Calculated properties

| compound | space group | functional | result |
|---|---|---|---|
| Co1 K2 O6 Se2 | C2/m, No. 12 | r2SCAN+U | average QTAIM charge of K 0.87 e; average QTAIM charge of Co 1.43 e; average QTAIM charge of Se 1.98 e; average QTAIM charge of O -1.19 e |
| Ba2 Bi1 Rh4 Sn3 | P-4m2, No. 115 | r²SCAN | average QTAIM charge of Ba 1.28 e; average QTAIM charge of Rh -0.83 e; average QTAIM charge of Sn 0.24 e; average QTAIM charge of Bi 0.07 e |
| O6 Sr2 Ti1 Zr1 | Fm-3m, No. 225 | r²SCAN | average QTAIM charge of Sr 1.64 e; average QTAIM charge of Zr 2.62 e; average QTAIM charge of Ti 2.37 e; average QTAIM charge of O -1.38 e |
| Al1 Au2 In1 Li2 Sc2 | P-4m2, No. 115 | r²SCAN | average QTAIM charge of Li 0.84 e; average QTAIM charge of Sc 1.52 e; average QTAIM charge of Au -2.62 e; average QTAIM charge of In -0.43 e; average QTAIM charge of Al 0.96 e |
| Ni3S2 | P-421m | r²SCAN | average QTAIM charge of Ni 0.44 e; average QTAIM charge of S -0.66 e |
| Au1 Ba1 Sc1 Se3 | P2_1/m, No. 11 | r2SCAN+rVV10 | average QTAIM charge of Ba 1.44 e; average QTAIM charge of Au -0.14 e; average QTAIM charge of Sc 1.81 e; average QTAIM charge of Se -1.03 e |
| Ir9 Mg1 Zr2 | P4/mmm, No. 123 | r²SCAN | average QTAIM charge of Mg 1.65 e; average QTAIM charge of Zr 1.86 e; average QTAIM charge of Ir -0.60 e |
| Yb2CdSb2 | Cmc21 | r2SCAN+rVV10 | average QTAIM charge of Yb 1.34 e; average QTAIM charge of Cd 0.06 e; average QTAIM charge of Sb -1.37 e |
| K1 O4 Se1 Tl1 | Cmcm, No. 63 | r²SCAN | average QTAIM charge of K 0.89 e; average QTAIM charge of Tl 0.82 e; average QTAIM charge of Se 2.93 e; average QTAIM charge of O -1.16 e |
| Sr4GeBr4 | C2/m | r2SCAN+rVV10 | average QTAIM charge of Sr 1.46 e; average QTAIM charge of Ge -2.39 e; average QTAIM charge of Br -0.86 e |
| Co1 O6 Sr4 | R-3c, No. 167 | r2SCAN+U | average QTAIM charge of Sr 1.56 e; average QTAIM charge of Co 1.57 e; average QTAIM charge of O -1.30 e |
| C26H36N2O6P2 | P-1, No. 2 | r2SCAN+rVV10 | average QTAIM charge of C 0.10 e; average QTAIM charge of H 0.04 e; average QTAIM charge of P 3.79 e; average QTAIM charge of O -1.43 e; average QTAIM charge of N -1.60 e |